Computed values

formula & space group & case & method & remark & result \\
\hline
BaZn2O3 & Immm & - & rigid-ion Morse (force field) & doubtful: it relaxed to a cell whose proportions differ from the given one's by over 8% & lowest zone-center optical phonon frequency (negative if imaginary) 101.3 cm^-1 \\
intermetallic CdYAl & P63/mmc & - & DFT-HSE06 & - & atomic volume 23.0 A^3/atom \\
BaAuCuGe2 & I-4m2 & - & PET-OMat-S (machine-learned potential) & - & bulk elastic modulus 63 GPa \\
rutile MoO2 & P42/mnm & - & DFT-r2SCAN & - & electronic DOS in a window of about ±0.2 eV centered on the Fermi energy 0.208 states/eV per atom; DOS spin polarization near EF 100 % \\
tin bismuth selenide Sn3Bi2Se6 & P-31m & - & DFT-PBEsol & - & atomic volume 28.6 A^3/atom \\
KYIn2I5Cl & P1 & - & PET-OMAD-S (machine-learned potential) & - & formation energy per atom -1.24 eV/atom \\
Pt2Sn & I4/mmm & - & DFT-r2SCAN & - & density ρ 14.61 g/cc; mean nearest-neighbour (NN) spacing 2.706 Å; unit cell dimension a 3.957 Å; c lattice constant 7.385 Å; mean distance d_avg of the 8 nearest atoms from the Sn site 2.706 Å \\
SrRuSi3 & I4mm & on the lattice of SrRuGe3 & LAK & - & electronic DOS in a window of about ±0.2 eV centered on the Fermi energy 0.543 states/eV per atom \\